## the aqueous cleavage of the Ge-O bond of Ge(OH)3-OGe(OH)3 (a cluster model of GeO2) by two HF, 3 further explicit waters, etchant at 1 mol/L, its parts already together, associative path
r2SCAN-D4/SMD//B3LYP-D4 results
remark: this method missed its lab check; in ωB97M-V/SMD it lies below a neighboring minimum, so is no barrier from that side
ΔG(separated reactants → TS2) at 25 °C (H transfer): 2.9 kJ/mol

## cubic indium oxide, Ca(In), In site with C2 symmetry, charge state -1, free-carrier scattering neglected, defect concentration 1 × 10²⁰ cm⁻³
HSE06 (partly with r2SCAN force constants) + T-matrix and Boltzmann transport results
remark: the same calculation in r2SCAN missed its lab check on dopants that give free carriers; the defect's scattering is probably a little low
lattice thermal conductivity at 300 K with defect scattering from force-constant changes only: 12.4 W m-1 K-1

## regular Si-Ge bond near the interface of SiO2 on Ge(001), 0.2 Å into the amorphous SiO2 from interface 2, total charge 0, reaction: Si-Ge + H2 → Si-H + H-Ge
r2SCAN meta-GGA results
remark: one path at one site in one model; the reactants have a lower arrangement; not checked against measurements
energy of the initial state with respect to the neutral site plus free H₂: 0.08 eV

## O2 adsorbed on Si-terminated MnP-type RhSi(011) (axes b < a < c)
rev-vdW-DF2 results
nearest surface Si distance from adsorbate O: 1.72 Å
d(O–O) in the adsorbate: 1.56 Å

## cubic Ge (germanium) [Fd-3m], Al on Ge's site at the extrinsic stacking fault on (111), charge 0, carrier retained (heavily doped case), bulk site taken as zero
HSE06 on r2SCAN geometries (VASP) results
remark: not checked against measurements; the cell has little or no gap
site energy ΔE in a cubic (ABC) stacking environment, 1.2 Å from the central plane of the planar defect: -0.029 eV
E_site at d = 2.0 Å from the fault center (hexagonal layer): -0.027 eV

## tetragonal Mo₃B₂ [P4/mbm], r2SCAN-optimized geometry
r2SCAN meta-GGA results
vF (Fermi-surface average): 6.01 ×10⁵ m/s

## bare Ru(0001), bis(cyclopentadienyl)ruthenium adsorbed on a full inhibitor layer of ethanol (bound by EtOH → C2H5O* + ½ H2; 5.7 per nm²), less one molecule per cell,, 1.57 nm² cell
optB88-vdW//r2SCAN+rVV10 results
remark: not checked against measurements
adsorption energy of the intact molecule, negative when bound: -0.76 eV

## F on O's site in amorphous In-Ga-Zn oxide (In:Ga:Zn = 5:1:6), charge +1, as a fluoride ion, with F bonded to Zn at 2.22 Å, Zn at 2.25 Å, In at 2.33 Å, In at 2.35 Å
r2SCAN meta-GGA results
remark: a learned potential made the glass
maximum harmonic wavenumber ν̃_max of the defect atoms, host held fixed: 342 cm⁻¹
Bader partial charge on that fluorine: -0.81 e

## gaseous PtOBr2⁻, doublet, anion of: dibromooxoplatinum
PBE0-D3(BJ)//ωB97X-D3(BJ) results
electronic spin-state splitting E_quartet − E_doublet: 0.12 eV

## tetragonal (P42/nmc) ZrO2 with S on 6.25% of the anion sites, stress-free, Zr32O60S4 cell
r2SCAN+rVV10 results
remark: the tetragonal cell is distorted, and is tetragonal only on average
average volume per cation: 35.65 Å³

## aqueous conversion of [Cd(C2H3N3)(H2O)5]²⁺ (octahedral, singlet, ligand bound by 1 ring N, protonated at ring N) to [Cd(C2H3N3)(H2O)4]²⁺ (trigonal bipyramidal, singlet, ligand bound by 1 ring N, protonated at ring N), balanced by liquid water; ligand, in any protonation state: 1,2,4-triazole
LC-ωPBE-D3(BJ)/SMD//B3LYP-D4 with no outer waters results
remark: not checked against measurements
standard Gibbs energy change (ΔG°, 25 °C): 1.5 kJ/mol

## monoclinic ordered Hf₀.₅Zr₀.₅O₂ [Pc], (Hᵢ–Al(Zr)) defect complex, atomically ordered alloy, global-minimum geometry for each charge state q
DD-r2SCAN results
remark: not checked against measurements
relaxation volume ΔV_rel of the 0 charge state: -1.4 Å³
biaxial strain coefficient of the formation energy, (001) plane, tensile strain positive, charge state q = 0: 45 meV/%
strain coefficient of the formation energy for uniaxial stress along [100], tension positive, charge state q = 0: -54 meV/%